Simulation summary

Within r²SCAN, orthorhombic Zr₂CSi (No. 59) is found to have a unit cell dimension a of 3.328 Å, a b of 5.168 Å, a unit-cell parameter c of 7.571 Å, a calculated density of 5.676 g/cm^3, a mean nearest-neighbor separation of 2.383 Å and a shortest center-to-vertex distance in the C coordination polyhedron of 2.299 Å.
Within GGA-PBEsol, ScInN2 (P4/mmm) (+1.5% uniaxial strain along [001]) is found to have a unit cell dimension a of 3.201 Å, a unit-cell parameter c of 4.669 Å, a calculated density of 6.518 g/cm^3, a mean nearest-neighbor separation of 2.263 Å, a shortest center-to-vertex distance in the In coordination polyhedron of 2.263 Å and a distance from indium to the furthest atom in its first coordination sphere of 2.335 Å.
rhombohedral InGa₄N₅ (No. 166) (-0.5% biaxial strain parallel to (0001)) was studied in GGA-PBEsol, where its unit cell dimension a equals 3.029 Å, its unit-cell parameter c equals 37.51 Å, its calculated density equals 7.750 g/cm^3, its mean nearest-neighbor separation equals 2.133 Å, its shortest center-to-vertex distance in the N coordination polyhedron equals 2.107 Å and its distance from nitrogen to the furthest atom in its first coordination sphere equals 2.265 Å.
tetragonal MoTa₂C₃ (No. 139) was studied in GGA-PBE, where its unit cell dimension a equals 3.140 Å, its unit-cell parameter c equals 13.38 Å, its calculated density equals 12.43 g/cm^3, its mean nearest-neighbor separation equals 2.194 Å, its shortest center-to-vertex distance in the Mo coordination polyhedron equals 2.220 Å and its distance from molybdenum to the furthest atom in its first coordination sphere equals 2.250 Å.
hexagonal ReMo₃S₈ (No. 187) (+1.5% biaxial strain parallel to (0001)) was studied in PBE+D3(BJ), where its unit cell dimension a equals 3.195 Å, its unit-cell parameter c equals 23.87 Å, its calculated density equals 5.748 g/cm^3, its mean nearest-neighbor separation equals 2.405 Å, its shortest center-to-vertex distance in the Re coordination polyhedron equals 2.389 Å and its distance from rhenium to the furthest atom in its first coordination sphere equals 2.389 Å.
Within GGA-PBEsol, HfSn3O8 (Pmmm) is found to have a unit cell dimension a of 3.546 Å, a b of 5.070 Å, a unit-cell parameter c of 7.251 Å, a calculated density of 8.441 g/cm^3 and a mean nearest-neighbor separation of 2.182 Å.
GeTi3Se8 (P-4m2) (at 1 GPa) was studied in LDA, where its unit cell dimension a equals 4.337 Å, its unit-cell parameter c equals 12.91 Å, its calculated density equals 5.798 g/cm^3, its mean nearest-neighbor separation equals 2.500 Å and its mean bond length between the Ge site and its 4 nearest neighbours equals 2.556 Å.
tetragonal ZnMgO₂ (No. 115) (-0.5% biaxial strain parallel to (001)) was studied in GGA-PBE, where its unit cell dimension a equals 3.267 Å, its unit-cell parameter c equals 4.584 Å, its calculated density equals 4.131 g/cm^3, its mean nearest-neighbor separation equals 1.990 Å, its shortest center-to-vertex distance in the O coordination polyhedron equals 1.985 Å and its distance from oxygen to the furthest atom in its first coordination sphere equals 2.006 Å.